Calculated properties

Calculations on SnSi3 in P-4m2 (+3% uniaxial strain along [100]) with r²SCAN yield a c lattice constant of 5.685 Å, a density of 3.543 g/cc, a mean nearest-neighbour (NN) spacing of 2.448 Å, a distance from silicon to the closest atom in its first coordination shell of 2.398 Å, a longest Si bond length in the first coordination shell of 2.583 Å and a strain averaged over the two transverse directions of -0.635 %.
Calculations on AgInCl4 in I-4 (at 1.5 gigapascals) with r²SCAN (remark: doubtful: two programs disagree under PBEsol) yield a c lattice constant of 11.26 Å.
Calculations on BaLaCoO4 in I4mm with r²SCAN (remark: doubtful: two programs disagree under PBEsol) yield a c lattice constant of 13.91 Å.
With r²SCAN, we obtain for InAl3Sb4 in I-42m (+1% biaxial strain in the (100) plane) a c lattice constant of 12.65 Å, a density of 4.562 g/cc, a mean nearest-neighbour (NN) spacing of 2.701 Å, a distance from indium to the closest atom in its first coordination shell of 2.829 Å, a longest In bond length in the first coordination shell of 2.829 Å and an out-of-plane strain normal to (100) of -0.976 %.
Calculations on TiSiC2 in P6_3mc ((10-10) in-plane biaxial strain of -1.5%) with r²SCAN yield a c lattice constant of 10.21 Å, a density of 3.619 g/cc, a mean nearest-neighbour (NN) spacing of 1.901 Å, a distance from silicon to the closest atom in its first coordination shell of 1.858 Å, a longest Si bond length in the first coordination shell of 1.945 Å and an out-of-plane strain normal to (10-10) of 1.063 %.
Calculations on BaO in P6_3/mmc with r²SCAN (remark: doubtful) yield a c lattice constant of 5.576 Å.
Calculations on Al2BP2As in P3m1 ((10-10) in-plane biaxial strain of -1.5%) with r²SCAN yield a c lattice constant of 9.080 Å, a density of 3.111 g/cc, a mean nearest-neighbour (NN) spacing of 2.171 Å, a distance from phosphorus to the closest atom in its first coordination shell of 1.954 Å, a longest P bond length in the first coordination shell of 2.328 Å and an out-of-plane strain normal to (10-10) of 0.926 %.
With r²SCAN, we obtain for SrAu2Zn in R-3m (remark: doubtful: two programs disagree under PBEsol) a c lattice constant of 15.84 Å.